First-principles data

- ZnAgRhY$_3$Mg$_3$ (space group P$\bar{6}$): DFT-LDA (remark: doubtful) density of states within about 0.2 eV of the Fermi level 0.808 states/eV per atom
- AlCu$_2$Sr$_2$ (space group R$\bar{3}$m), ε$_{biax}$ = -2.4% in the (0001) plane: DFT (PBEsol) density of states within about 0.2 eV of the Fermi level 0.649 states/eV per atom, mean in-plane stress, positive in tension -3.096 GPa
- Ba$_2$AsVN$_4$ (space group P4mm), lattice fixed to that of Ba$_2$SbVN$_4$: WC density of states within about 0.2 eV of the Fermi level 0.179 states/eV per atom
- V4ZnAlC2 (space group P-6m2), +2% uniaxial strain along [1-100]: HSE06 hybrid DFT density of states within about 0.2 eV of the Fermi level 0.390 states/eV per atom, energy relative to the unstrained cell 3.971 meV/atom, uniaxial stress, positive in tension 5.972 GPa
- Sc2CoAl4Ge2 (space group I4/mmm), -2.4% biaxial strain in the (100) plane: r2SCAN meta-GGA density of states within about 0.2 eV of the Fermi level 0.244 states/eV per atom, energy relative to the unstrained cell 15.80 meV/atom, mean in-plane stress, positive in tension -6.584 GPa
- NiBiNO (space group P4/nmm), at 12 GPa: r2SCAN+rVV10 density of states within about 0.2 eV of the Fermi level 0.218 states/eV per atom
- ordered Ba$_{0.5}$Sr$_{0.5}$Ta$_{0.5}$Nb$_{0.5}$O$_3$ (space group F$\bar{4}$3m): HISS+SOC density of states within about 0.2 eV of the Fermi level 0.237 states/eV per atom
- Hf$_4$N$_3$ (space group C2/m), ε$_{biax}$ = -3% in the (001) plane: r2SCAN+D3(BJ)-ATM density of states within about 0.2 eV of the Fermi level 0.333 states/eV per atom, energy relative to the unstrained cell 33.45 meV/atom, mean in-plane stress, positive in tension -14.10 GPa
- AuRuMn$_2$Sb$_2$ (space group P$\bar{4}$m2): DFT-LDA density of states within about 0.2 eV of the Fermi level 0.417 states/eV per atom, spin polarisation near the Fermi level 93.36 %, largest spin moment on one atom 3.382 μB
- quaternary Heusler CoFeCrGe, under biaxial strain of +1.6% in the (001) plane, other dimensions fixed: r2SCAN+rVV10 (remark: doubtful: the cells may be in different spin or electronic states, so their differences needn't come from the stated change) density of states within about 0.2 eV of the Fermi level 0.541 states/eV per atom, mean in-plane stress, positive in tension 6.254 GPa
- Sn$_3$Mg$_4$ (space group Immm), under +3.6% shear between [100] and [010]: DFT (PBEsol) density of states within about 0.2 eV of the Fermi level 0.403 states/eV per atom, energy relative to the unstrained cell 1.272 meV/atom, shear stress 0.501 GPa
- Al$_3$Pt$_2$ (space group P$\bar{3}$m1): TM density of states within about 0.2 eV of the Fermi level 0.174 states/eV per atom
- CuRhCa$_3$ (space group P2$_1$/m), under biaxial strain of +1.6% in the (100) plane, other dimensions fixed: DFT (PBEsol) (remark: doubtful) density of states within about 0.2 eV of the Fermi level 0.369 states/eV per atom
- ordered EuMg$_{0.5}$Zn$_{0.5}$Al$_3$ (space group C222), ε$_{biax}$ = +1.5% in the (100) plane: DFT (PBEsol) (remark: doubtful) density of states within about 0.2 eV of the Fermi level 0.853 states/eV per atom
- Sn$_2$ZnY (space group P4/nmm), uniaxial strain ∥ [100]: +1.2%: vdW-DF2 density of states within about 0.2 eV of the Fermi level 0.417 states/eV per atom
- PdRh$_2$La$_2$Si$_3$ (space group Amm2): r2SCAN meta-GGA density of states within about 0.2 eV of the Fermi level 0.431 states/eV per atom
- ZrPtGe2 (space group P4/nmm), at 4 GPa: DFT (PBEsol) density of states within about 0.2 eV of the Fermi level 0.458 states/eV per atom
- AlTa$_3$ (space group P4/mmm): N12 density of states within about 0.2 eV of the Fermi level 0.613 states/eV per atom, shear modulus (Hill average) 68.09 GPa, Young's modulus (Hill average) 182.8 GPa, elastic constant C11 266.2 GPa, elastic constant C12 175.4 GPa, elastic constant C13 130.8 GPa
- Sc$_2$C (space group P$\bar{3}$m1), pressurized to 4 GPa: r2SCAN meta-GGA density of states within about 0.2 eV of the Fermi level 0.722 states/eV per atom, mean Fermi velocity 2.184 10⁵ m/s
- Zr4CoNi (space group I422): r2SCAN meta-GGA density of states within about 0.2 eV of the Fermi level 1.139 states/eV per atom, shear modulus (Hill average) 24.17 GPa, Young's modulus (Hill average) 68.04 GPa, elastic constant C11 166.2 GPa, elastic constant C12 145.8 GPa, elastic constant C13 82.17 GPa
- SnCdTe$_2$ (space group P4/mmm): SCAN density of states within about 0.2 eV of the Fermi level 0.211 states/eV per atom, mean Fermi velocity 6.620 10⁵ m/s
- Ti3MoCo4 (space group R-3m): DFT (PBEsol) density of states within about 0.2 eV of the Fermi level 1.060 states/eV per atom, spin polarisation near the Fermi level 5.57 %, largest spin moment on one atom 1.179 μB
- Gd2Pt5Si2 (space group P4/mmm): HSE06 hybrid DFT density of states within about 0.2 eV of the Fermi level 0.290 states/eV per atom, spin polarisation near the Fermi level -2.93 %, shear modulus (Hill average) 57.59 GPa, Young's modulus (Hill average) 154.3 GPa, elastic constant C11 211.0 GPa, elastic constant C12 109.8 GPa
- In$_4$Al$_2$Ba$_3$ (space group C2/m): r2SCAN meta-GGA density of states within about 0.2 eV of the Fermi level 0.462 states/eV per atom, shear modulus (Hill average) 21.73 GPa, Young's modulus (Hill average) 53.95 GPa, Poisson's ratio (Hill average) 0.241, longitudinal speed of sound in a polycrystal 3.483 km/s, transverse speed of sound in a polycrystal 2.034 km/s